Calculated properties

thermal ALD of Mo on Mo(321) from MoO2Cl2, then CH3OH, doses: 10 Pa for 2 s then 100 Pa for 10 s, with 5 s purges
functional: a mean-field microkinetic model on r2SCAN+rVV10//rev-vdW-DF2 (worse than guessing on published processes)
remark: this model missed its lab check; every site acts as a step edge in the model; saturation is unsure, as dense layers rebuild the surface; no growth of Mo, with solid MoO2 favoured; that may be false, as this functional puts deposition too far uphill
net Mo growth per cycle (100 °C): 0.00 atoms/nm²
net Mo growth per cycle (300 °C): 0.00 atoms/nm²
net Mo growth per cycle (400 °C): 0.00 atoms/nm²

Mo3Si film grown by thermal ALD from sequential MoF5 and SiH4 exposures, in that order, on Si-terminated Mo3Si(110), doses: 10 Pa for 2 s then 100 Pa for 10 s, with 5 s purges
functional: a mean-field microkinetic model on optB88-vdW//rev-vdW-DF2 (worse than guessing on published processes)
remark: this model missed its lab check; growth from the precursor alone may be false; some by-products' volatility is assumed; saturation is unsure, as dense layers rebuild the surface; self-limited growth, off the film's composition; the amount may depend on the film's assumed reach
net Mo growth per cycle (300 °C): 16 atoms/nm²
net Si growth per cycle (300 °C): 31 atoms/nm²
net Mo growth per cycle (400 °C): 21 atoms/nm²
net Si growth per cycle (400 °C): 41 atoms/nm²

thermal ALD of MoSi2 on Si-terminated hexagonal MoSi2(10-11) from MoF6, then SiH3Cl, doses: 10 Pa for 2 s then 100 Pa for 10 s, with 5 s purges
functional: a mean-field microkinetic model on optB88-vdW//rev-vdW-DF2 (worse than guessing on published processes)
remark: this model missed its lab check; some by-products' volatility is assumed; saturation is unsure, as dense layers rebuild the surface; no growth of MoSi2, with solid MoCl2 favoured; that may be false, as this functional puts deposition too far uphill; not yet steady
net Mo growth per cycle (200 °C): 0.0059 atoms/nm²
net Si growth per cycle (200 °C): 0.00 atoms/nm²